GGA-PBE predicts that the (1 1 0) surface plane of cubic niobium iron antimonide (F-43m) (slab thickness = 6.3 Å) (remark: doubtful) has a surface energy of 1.94 J/m². LDA predicts that the (1 1 1) surface plane of vacancy-ordered double perovskite rubidium hexachlorotitanate (Fm-3m) (slab thickness = 11.8 Å) has an ionization energy of 6.91 eV. PET-OMat-S (machine-learned potential) gives cubic Mo3SiC4 (P-43m) a formation energy of 0.42 eV per atom. HSEsol gives neutral aluminum on the phosphorus site (Al_{P}) (site 3 of 3) in trigonal Al8P3As2Sb3 (P3m1) (supercell of 48 atoms) (remark: doubtful: the moment doesn't fit the electron count, so bands are partly filled on this k-mesh) a calculated widest gap near the Fermi level of 0.410 eV, a calculated gap between filled and empty levels of 0.000 eV, a net spin moment of the cell of 1 μB and a largest spin moment on one atom of 0.111 μB. optB88-vdW predicts that In4SbAs3 (P-43m) has a volume of 31.6 Å³ per atom. r²SCAN gives the (11-20) surface plane of rhombohedral CaSiGe (R3m) (slab thickness = 9.7 Å) an ionization energy of 3.24 eV. GGA-PBEsol gives a neutral Li-on-Ga antisite in Li2AuGa (F-43m) (32-atom cell, from the pure elements) (remark: doubtful) a formation energy of 0.61 eV. GGA-PBEsol predicts that neutral phosphorus on the indium site (P_{In}) (site 3 of 4) in monoclinic In4Ga3P6As (Cm) (28-atom supercell, elemental reference states) has a formation energy of 2.07 eV. GGA-PBE gives a neutral Ta vacancy in TaWSe4 (P-6m2) (24-atom cell) a density of states within about 0.4 eV of the Fermi level of 0.272 states/eV per atom. MACE-MPA-0+D3(BJ) (machine-learned potential) gives rhombohedral Na2TaNbO6 (R3) a volume of 12.1 Å³ per atom. AM05 predicts that the (11-20) surface plane of rhombohedral AlTaCSi (R3m) (slab thickness = 6.1 Å) has a work function of 3.80 eV. PBE+D3 predicts that monoclinic In3GaAl4P6As2 (Pm) has a hole mass (harmonic mean over directions) of 0.238 m_e. LDA gives the (1 0 0) surface plane of tetragonal Hf3Ge2 (P4/mbm) (slab thickness = 7.1 Å) a work function of 4.19 eV. GGA-PBEsol predicts that cubic CsRb (Pm-3m) has a density of states within about 0.2 eV of the Fermi level of 1.095 states/eV per atom and a mean Fermi velocity of 5.353 10⁵ m/s. GGA-PBEsol gives the (10-10) surface plane of wurtzite indium(III) arsenide (P63mc) (slab thickness = 11.2 Å) an ionization energy of 4.88 eV. Experimentally, InAs (F-43m) has an ionisation energy of 5.3 eV (photoemission threshold). PET-MAD-S 1.6 (machine-learned potential) gives monoclinic In4GaSb5 (Cm) an elastic Debye temperature of 205.6 K. r²SCAN predicts that a (110)-oriented slab of aluminum nitride (approximately 9 Å thick, with Ga on the outermost Al sites) has a calculated smallest direct gap of 0.644 eV. GGA-PBEsol predicts that monoclinic ScCu2InO4 (C2/m) has an electron effective mass of 0.50 electron masses. GGA-PBEsol gives a neutral interstitial hydrogen atom (H_{i}) in corundum-type indium(III) oxide (R-3c) (40-atom supercell, O-rich conditions) a formation energy of 0.46 eV. LDA gives a sheet of In2GaSeS3 (P3m1) (2 layers) a density of states within about 0.2 eV of the Fermi level of 0.418 states/eV per atom. r²SCAN predicts that monoclinic Si5C3Ge2 (Cm) has a density of states within about 0.4 eV of the Fermi level of 0.155 states/eV per atom. GGA-PBEsol gives the (11-20) surface plane of trigonal InGa2As3 (P3m1) (slab thickness = 6.2 Å) an ionization energy of 5.01 eV. BLYP predicts that a neutral missing germanium atom (v_{Ge}) (next to 4 Hf, 2 Si and 2 Ti) in monoclinic HfTiSi3Ge (Cm) (24-atom supercell, elemental reference states) (remark: doubtful: it includes the strain energy of another functional's geometry) has a formation energy of -0.28 eV. LDA predicts that the (0 0 1) surface plane of orthorhombic Sc2InN3 (Immm) (slab thickness = 19.4 Å) (remark: doubtful: it includes the strain energy of another functional's geometry) has a surface energy of 3.03 J/m². TPSS predicts that silicon-site arsenic (As_{Si}) (next to 1 C) in trigonal CSi3 (P3m1) (site fraction 1/27) (remark: doubtful: it includes the strain energy of another functional's geometry) has a substitution energy of 0.94 eV. GGA-PBEsol predicts that the (1 0 0) surface plane of orthorhombic PtNiGe2 (Pmn21) (slab thickness = 7.2 Å) has a mean distance to the nearest neighbour of 2.383 Å, a distance between the film's outermost nuclei of 5.655 Å and a shortest distance between two atoms of 2.306 Å. GGA-PBEsol gives a neutral missing oxygen atom (v_{O}) (next to 2 Ge and 1 Si) in tetragonal GeSiO4 (P-421m) (24-atom supercell, elemental reference states) a formation energy of 4.77 eV. GGA-PBE gives a neutral Ga vacancy (site 1 of 3) in InGa3AlN5 (Cm) (30-atom cell) a calculated widest gap near the Fermi level of 0.642 eV and a calculated gap between filled and empty levels of 0.347 eV. GGA-PBE gives Y2AlGaO6 (R-3) a volume of 10.9 Å³ per atom. PET-OMat-S (machine-learned potential) predicts that neutral arsenic on the aluminum site (As_{Al}) (site 2 of 2) in orthorhombic GaAl3Sb2As2 (Amm2) (32-atom supercell, elemental reference states) has a formation energy of 1.49 eV. LDA predicts that the (110) surface of Co2Cu2Al (Imm2) (6.2 Å film) (remark: doubtful: it includes the strain energy of another functional's geometry) has a surface energy of 2.24 J/m². LDA gives the (11-20) surface plane of trigonal InGaNAs (P3m1) (slab thickness = 7.5 Å) a calculated smallest direct gap of 0.537 eV.